Calculated properties

With DFT-r2SCAN, we obtain for Nb3MoN5 (Cm) a ρ_calc of 7.39 g/cm³, a ΔE vs. competing phases of 68 meV atom⁻¹, an E_coh of 6.45 eV atom⁻¹ and an electronic DOS g(EF) of 0.25 per eV per atom.
Calculations on ScNa₃Ge₂Se₆ (C2, monoclinic) with r2SCAN+rVV10 yield a ρ_calc of 4.04 g/cm³, a ΔE vs. competing phases of 23 meV atom⁻¹ and an E_coh of 3.75 eV atom⁻¹.
Calculations on MgSi₁₆O₃₂ (P2/m, monoclinic) with DFT-r2SCAN yield a ρ_calc of 1.98 g/cm³, a ΔE vs. competing phases of 87 meV atom⁻¹ and an E_coh of 6.32 eV atom⁻¹.
With r2SCAN+rVV10, we obtain for Ta₁₇Se₃S₄ (P4/nmm, tetragonal) a ρ_calc of 13.40 g/cm³, a ΔE vs. competing phases of 27 meV atom⁻¹, an E_coh of 7.31 eV atom⁻¹ and an electronic DOS g(EF) of 0.61 per eV per atom.